Computed values

* AlMeCl2 adsorbed on bare W(110), intact molecule, surface coverage 0.88 nm^-2: r²SCAN+rVV10 (remark: at best metastable, as a reacted form is lower in r2SCAN+rVV10) deformation energy of the substrate 0.17 eV, distortion energy of the adsorbate, E_dist,ads 1.53 eV, interaction energy between the deformed adsorbate and the deformed surface -4.35 eV, nonlocal dispersion contribution to the adsorption energy -0.51 eV
* tBuCOOH adsorbed on β-Si3N4(0001) with 6.0 F and 6.0 NH per nm², intact molecule, surface coverage 0.67 nm^-2: r²SCAN+rVV10 deformation energy of the substrate 0.08 eV, distortion energy of the adsorbate, E_dist,ads 0.02 eV, interaction energy between the deformed adsorbate and the deformed surface -0.91 eV, nonlocal dispersion contribution to the adsorption energy -0.33 eV
* clean NiAl(110) with adsorbed C2H6, intact molecule, surface coverage 1.08 nm^-2: r²SCAN+rVV10 deformation energy of the substrate 0.00 eV, distortion energy of the adsorbate, E_dist,ads 0.00 eV, interaction energy between the deformed adsorbate and the deformed surface -0.21 eV, nonlocal dispersion contribution to the adsorption energy -0.15 eV
* H2S adsorbed on bare Co(0001), coverage 1.19 per nm², intact: r²SCAN+rVV10 (remark: at best metastable, as a reacted form is lower in r2SCAN+rVV10) deformation energy of the substrate 0.12 eV, distortion energy of the adsorbate, E_dist,ads 0.01 eV, interaction energy between the deformed adsorbate and the deformed surface -1.03 eV, nonlocal dispersion contribution to the adsorption energy -0.24 eV, change in zero-point energy upon adsorption 0.08 eV, maximum harmonic frequency of the adsorbate 2482 cm⁻¹
* BH3 adsorbed on hydroxylated m-HfO2(-111), 2.3 terminal + 2.3 bridging OH nm⁻², intact molecule, surface coverage 0.76 nm^-2: r²SCAN+rVV10 deformation energy of the substrate 0.29 eV, distortion energy of the adsorbate, E_dist,ads 1.05 eV, interaction energy between the deformed adsorbate and the deformed surface -3.40 eV, nonlocal dispersion contribution to the adsorption energy -0.19 eV, change in zero-point energy upon adsorption 0.16 eV, maximum harmonic frequency of the adsorbate 2546 cm⁻¹
* HCl adsorbed on bare GaP(110), coverage 0.80 per nm², intact: r²SCAN+rVV10 (remark: at best metastable, as a reacted form is lower in r2SCAN+rVV10) deformation energy of the substrate 0.03 eV, distortion energy of the adsorbate, E_dist,ads 0.00 eV, interaction energy between the deformed adsorbate and the deformed surface -0.39 eV, nonlocal dispersion contribution to the adsorption energy -0.13 eV, change in zero-point energy upon adsorption 0.04 eV, maximum harmonic frequency of the adsorbate 2877 cm⁻¹
* clean GaSb(110) with adsorbed HF, intact molecule, surface coverage 0.63 nm^-2: r²SCAN+rVV10 deformation energy of the substrate 0.05 eV, distortion energy of the adsorbate, E_dist,ads 0.02 eV, interaction energy between the deformed adsorbate and the deformed surface -0.53 eV, nonlocal dispersion contribution to the adsorption energy -0.08 eV, change in zero-point energy upon adsorption 0.04 eV, maximum harmonic frequency of the adsorbate 3431 cm⁻¹
* SiHMe3 adsorbed on Ru(0001), with a quarter layer of O in hcp hollows (2×2), intact molecule, surface coverage 0.99 nm^-2: r²SCAN+rVV10 (remark: at best metastable, as a reacted form is lower in r2SCAN+rVV10) deformation energy of the substrate 0.02 eV, distortion energy of the adsorbate, E_dist,ads 0.10 eV, interaction energy between the deformed adsorbate and the deformed surface -1.49 eV, nonlocal dispersion contribution to the adsorption energy -0.48 eV
* TiBr4 adsorbed on H-terminated Si(100)-(2×1) with one H per dimer atom, intact molecule, surface coverage 0.85 nm^-2: r²SCAN+rVV10 deformation energy of the substrate 0.01 eV, distortion energy of the adsorbate, E_dist,ads 0.01 eV, interaction energy between the deformed adsorbate and the deformed surface -0.41 eV, nonlocal dispersion contribution to the adsorption energy -0.32 eV, change in zero-point energy upon adsorption 0.01 eV, maximum harmonic frequency of the adsorbate 392 cm⁻¹
* N2H4 adsorbed on Mo(110), with half a layer of O in threefold hollows (2×1), coverage 0.89 per nm², intact: r²SCAN+rVV10 deformation energy of the substrate 0.35 eV, distortion energy of the adsorbate, E_dist,ads 0.32 eV, interaction energy between the deformed adsorbate and the deformed surface -2.40 eV, nonlocal dispersion contribution to the adsorption energy -0.33 eV, change in zero-point energy upon adsorption 0.10 eV, maximum harmonic frequency of the adsorbate 3494 cm⁻¹
* AlMe3 adsorbed on α-cristobalite SiO2(101) with 4.9 Si-CH3 per nm², intact molecule, surface coverage 0.61 nm^-2: r²SCAN+rVV10 deformation energy of the substrate 0.04 eV, distortion energy of the adsorbate, E_dist,ads 0.02 eV, interaction energy between the deformed adsorbate and the deformed surface -0.48 eV, nonlocal dispersion contribution to the adsorption energy -0.26 eV
* (3-dimethylaminopropyl)dimethylindium adsorbed on bare β-Ga2O3(010), coverage 0.73 per nm², intact: r²SCAN+rVV10 (remark: partly dissociated, with a bond stretched by over 18%; the surface is metastable, as it has a lower form; at best metastable, as a reacted form is lower in r2SCAN+rVV10) deformation energy of the substrate 1.33 eV, distortion energy of the adsorbate, E_dist,ads 3.51 eV, interaction energy between the deformed adsorbate and the deformed surface -8.15 eV, nonlocal dispersion contribution to the adsorption energy -0.73 eV
* RuCp2 adsorbed on bare bixbyite In2O3(111), intact molecule, surface coverage 0.56 nm^-2: r²SCAN+rVV10 deformation energy of the substrate 0.07 eV, distortion energy of the adsorbate, E_dist,ads 0.02 eV, interaction energy between the deformed adsorbate and the deformed surface -1.25 eV, nonlocal dispersion contribution to the adsorption energy -0.49 eV
* AlMe2Cl adsorbed on Si0.5Ge0.5(100)-(2×1), with one H on each dimer atom, coverage 0.82 per nm², intact: r²SCAN+rVV10 (remark: one random arrangement of the alloy) deformation energy of the substrate 0.07 eV, distortion energy of the adsorbate, E_dist,ads 0.11 eV, interaction energy between the deformed adsorbate and the deformed surface -0.82 eV, nonlocal dispersion contribution to the adsorption energy -0.31 eV
* AlEt3 adsorbed on TiN(111), with a full layer of O in the places of the next N, intact molecule, surface coverage 1.08 nm^-2: r²SCAN+rVV10 (remark: an idealized termination; a bond of the surface opens) deformation energy of the substrate 1.70 eV, distortion energy of the adsorbate, E_dist,ads 1.58 eV, interaction energy between the deformed adsorbate and the deformed surface -4.49 eV, nonlocal dispersion contribution to the adsorption energy -0.56 eV
* AlH3(NMe3) adsorbed on bare NiSi(010), in the setting Pnma, whose b is the shortest axis, coverage 0.89 per nm², intact: r²SCAN+rVV10 (remark: the thin slab distorts; the surface is metastable, as it has a lower form; at best metastable, as a reacted form is lower in r2SCAN+rVV10) deformation energy of the substrate 0.49 eV, distortion energy of the adsorbate, E_dist,ads 0.60 eV, interaction energy between the deformed adsorbate and the deformed surface -3.53 eV, nonlocal dispersion contribution to the adsorption energy -0.45 eV
* SiMe3(OMe) adsorbed on bare Cu2O(111), intact molecule, surface coverage 0.81 nm^-2: r²SCAN+rVV10 deformation energy of the substrate 0.42 eV, distortion energy of the adsorbate, E_dist,ads 0.16 eV, interaction energy between the deformed adsorbate and the deformed surface -1.82 eV, nonlocal dispersion contribution to the adsorption energy -0.44 eV
* SiF4/fluorinated rutile-TiO2(110) (F_t 5.2 nm⁻², F_br 5.2 nm⁻²), intact molecule, surface coverage 0.87 nm^-2: r²SCAN+rVV10 (remark: the surface is metastable, as it has a lower form) deformation energy of the substrate 0.01 eV, distortion energy of the adsorbate, E_dist,ads 0.01 eV, interaction energy between the deformed adsorbate and the deformed surface -0.34 eV, nonlocal dispersion contribution to the adsorption energy -0.19 eV, change in zero-point energy upon adsorption 0.02 eV, maximum harmonic frequency of the adsorbate 1031 cm⁻¹
* adsorbed HfI4 on a bare α-MoO3 (010) surface, intact molecule, surface coverage 0.77 nm^-2: r²SCAN+rVV10 (remark: the gap nearly closes, so it's sensitive to the cell and method; at best metastable, as a reacted form is lower in r2SCAN+rVV10) deformation energy of the substrate 0.20 eV, distortion energy of the adsorbate, E_dist,ads 0.57 eV, interaction energy between the deformed adsorbate and the deformed surface -1.39 eV, nonlocal dispersion contribution to the adsorption energy -0.59 eV, change in zero-point energy upon adsorption 0.01 eV, maximum harmonic frequency of the adsorbate 208 cm⁻¹
* SiMe3Cl adsorbed on hydroxylated α-Al2O3(0001), with 15.3 bridging OH per nm², intact molecule, surface coverage 0.73 nm^-2: r²SCAN+rVV10 deformation energy of the substrate 0.02 eV, distortion energy of the adsorbate, E_dist,ads 0.02 eV, interaction energy between the deformed adsorbate and the deformed surface -0.58 eV, nonlocal dispersion contribution to the adsorption energy -0.30 eV
* Co2(CO)8 on unpassivated CoSi2(111), Si-Co-Si trilayer-terminated, intact molecule, surface coverage 0.91 nm^-2: r²SCAN+rVV10 (remark: at best metastable, as a reacted form is lower in r2SCAN+rVV10) deformation energy of the substrate 0.17 eV, distortion energy of the adsorbate, E_dist,ads 2.78 eV, interaction energy between the deformed adsorbate and the deformed surface -4.14 eV, nonlocal dispersion contribution to the adsorption energy -0.75 eV
* (2,4-dimethylpentadienyl)(ethylcyclopentadienyl)ruthenium adsorbed on bare θ-TaN(0001), ending in Ta, intact molecule, surface coverage 1.12 nm^-2: r²SCAN+rVV10 (remark: the program warned about an electronic state; partly dissociated, with a bond stretched by over 18%; the surface is metastable, as it has a lower form; at best metastable, as a reacted form is lower in r2SCAN+rVV10) deformation energy of the substrate 0.46 eV, distortion energy of the adsorbate, E_dist,ads 9.28 eV, interaction energy between the deformed adsorbate and the deformed surface -15.27 eV, nonlocal dispersion contribution to the adsorption energy -1.41 eV
* atomic F adsorbed on GaN(0001), with H on three in four of the top Ga atoms, θ = 0.95 nm⁻²: r²SCAN+rVV10 (remark: a self-trapped state could be lower; the gap nearly closes, so it's sensitive to the cell and method; the slab has an unscreened polarization field; at best metastable, as a reacted form is lower in r2SCAN+rVV10) deformation energy of the substrate 0.59 eV, interaction energy between the deformed adsorbate and the deformed surface -3.62 eV, nonlocal dispersion contribution to the adsorption energy -0.07 eV, change in zero-point energy upon adsorption 0.05 eV, maximum harmonic frequency of the adsorbate 650 cm⁻¹
* HfCl4 adsorbed on the clean m-WO3(001) surface, intact molecule, surface coverage 0.92 nm^-2: r²SCAN+rVV10 deformation energy of the substrate 0.98 eV, distortion energy of the adsorbate, E_dist,ads 0.79 eV, interaction energy between the deformed adsorbate and the deformed surface -3.36 eV, nonlocal dispersion contribution to the adsorption energy -0.60 eV, change in zero-point energy upon adsorption 0.03 eV, maximum harmonic frequency of the adsorbate 384 cm⁻¹
* BF3 adsorbed on the hydroxylated monoclinic ZrO2 (-111) surface (4.5 bridging OH/nm²), intact molecule, surface coverage 0.75 nm^-2: r²SCAN+rVV10 (remark: a bond of the surface opens) deformation energy of the substrate 0.63 eV, distortion energy of the adsorbate, E_dist,ads 2.08 eV, interaction energy between the deformed adsorbate and the deformed surface -5.00 eV, nonlocal dispersion contribution to the adsorption energy -0.30 eV, change in zero-point energy upon adsorption 0.03 eV, maximum harmonic frequency of the adsorbate 1175 cm⁻¹
* SiH(NMe2)3 adsorbed on fluorinated wurtzite ZnO(10-10), with 11.9 F per nm², coverage 0.75 per nm², intact: r²SCAN+rVV10 (remark: the surface is metastable, as it has a lower form; a bond of the surface opens) deformation energy of the substrate 0.85 eV, distortion energy of the adsorbate, E_dist,ads 0.50 eV, interaction energy between the deformed adsorbate and the deformed surface -2.94 eV, nonlocal dispersion contribution to the adsorption energy -0.54 eV
* TiCl4 adsorption on AlN(10-10) bearing Al–OH and N–H terminations, one per top atom, intact molecule, surface coverage 1.08 nm^-2: r²SCAN+rVV10 (remark: the surface is metastable, as it has a lower form) deformation energy of the substrate 0.74 eV, distortion energy of the adsorbate, E_dist,ads 1.51 eV, interaction energy between the deformed adsorbate and the deformed surface -3.97 eV, nonlocal dispersion contribution to the adsorption energy -0.49 eV, change in zero-point energy upon adsorption 0.02 eV, maximum harmonic frequency of the adsorbate 424 cm⁻¹
* TiCl4 adsorbed on diamond(100)-(2×1) with one H on each dimer atom, intact molecule, surface coverage 0.99 nm^-2: r²SCAN+rVV10 (remark: the gap nearly closes, so it's sensitive to the cell and method) deformation energy of the substrate 0.00 eV, distortion energy of the adsorbate, E_dist,ads 0.00 eV, interaction energy between the deformed adsorbate and the deformed surface -0.38 eV, nonlocal dispersion contribution to the adsorption energy -0.31 eV, change in zero-point energy upon adsorption 0.01 eV, maximum harmonic frequency of the adsorbate 504 cm⁻¹
* clean RuAl(110) with adsorbed C2H4, intact molecule, surface coverage 1.00 nm^-2: r²SCAN+rVV10 deformation energy of the substrate 0.14 eV, distortion energy of the adsorbate, E_dist,ads 1.22 eV, interaction energy between the deformed adsorbate and the deformed surface -2.92 eV, nonlocal dispersion contribution to the adsorption energy -0.26 eV, change in zero-point energy upon adsorption 0.02 eV, maximum harmonic frequency of the adsorbate 3178 cm⁻¹
* Me2S adsorbed on bare Cu(111), intact molecule, surface coverage 1.14 nm^-2: r²SCAN+rVV10 deformation energy of the substrate 0.06 eV, distortion energy of the adsorbate, E_dist,ads 0.01 eV, interaction energy between the deformed adsorbate and the deformed surface -1.15 eV, nonlocal dispersion contribution to the adsorption energy -0.36 eV
* H2O adsorbate on the clean (110) face of rutile-structured GeO2, intact molecule, surface coverage 0.93 nm^-2: r²SCAN+rVV10 deformation energy of the substrate 0.46 eV, distortion energy of the adsorbate, E_dist,ads 0.14 eV, interaction energy between the deformed adsorbate and the deformed surface -2.04 eV, nonlocal dispersion contribution to the adsorption energy -0.17 eV, change in zero-point energy upon adsorption 0.11 eV, maximum harmonic frequency of the adsorbate 3778 cm⁻¹
* TiCl4 adsorbate on the clean (111) surface of gold, intact molecule, surface coverage 0.86 nm^-2: r²SCAN+rVV10 (remark: the real surface's reconstruction is left out) deformation energy of the substrate 0.00 eV, distortion energy of the adsorbate, E_dist,ads 0.00 eV, interaction energy between the deformed adsorbate and the deformed surface -0.68 eV, nonlocal dispersion contribution to the adsorption energy -0.47 eV, change in zero-point energy upon adsorption 0.00 eV, maximum harmonic frequency of the adsorbate 500 cm⁻¹